Within r²SCAN, the (110) face of intermetallic MnFe₂CoNi₂ (space group P4/mmm, #123) (5.2-Å-thick slab) is found to have a calculated bandgap of 0.0 eV.

Within HSE06, the (0001) face of intermetallic TaSn₂ (space group P6₄22, #181) (14.8-Å-thick slab) is found to have a calculated bandgap of 0.0 eV.

Mn3Fe3Sn2 (space group Pm) was studied in PBEsol+DMFT, where its calculated bandgap equals 0.0 eV.

Within HISS+SOC, the (10-10) face of francium tin arsenide (FrSnAs) (space group P6₃mc, #186) (3.7-Å-thick slab) is found to have a calculated bandgap of 1.0 eV.

GdHg (space group Pm-3m) was studied in HSE06, where its calculated bandgap equals 0.0 eV.

The (101) face of Rb₂VF₂Br₄ (space group I4/mmm, #139) (11.6-Å-thick slab) was studied in HSE03, where its calculated bandgap equals 2.1 eV.

Within HSE12s, the (100) face of ordered K₀.₆Na₀.₄I (space group Immm, #71) (9.5-Å-thick slab) is found to have a calculated bandgap of 4.3 eV.

The (10-11) face of manganese telluride (Mn₂Te₃) (space group P6₃/mcm, #193) (6.1-Å-thick slab) was studied in r²SCAN, where its calculated bandgap equals 0.0 eV.